compound	symmetry	theory	result
Ga1 In1	No. 47	DFT-r2SCAN	magnitude of e²qQ/h at the Ga site 5.39 MHz; max. NQR freq. (Ga) 2.79 MHz
Bi1 Te3 Y1	No. 160	r2SCAN + SOC	spin splitting ΔEVB 150 meV; conduction-electron spin splitting 340 meV; spin-splitting coefficient α for conduction electrons 3.6 eV Å